- Ba1 S5 Sr1 Y2 (space group Pnnm): r2SCAN net magnetic moment μ 0.0 μ_B/atom